| formula | space group | theory | remark | lowest optical phonon at the zone centre (negative if imaginary) [cm⁻¹] |
|---|---|---|---|---|
| NpAu2Ge2 | I4/mmm | LDA | not the ground state | 30.50 |
| C6H5IN2 | P-1 | rVV10 | - | 30.01 |